First-principles data

Calculations on a complex of a Ca dopant on an Al site and a H interstitial in AlN (aluminum nitride) (charge +1, spin 1/2, about C1 symmetry, nucleus: N with 3 Al at 1.90 to 1.94 Å and 1 Ca at 2.24 Å, with the most spin) with PBEsol on HSE06 geometries yield an isotropic ¹⁴N hyperfine coupling a of 14.5 MHz, an axial ¹⁴N hyperfine coupling b (A∥ = a + 2b) of 24.9 MHz, a quadrupole coupling eQVzz/h of ¹⁴N of 3.32 MHz and a net spin on the atom (in its Voronoi cell) of 0.534 electrons.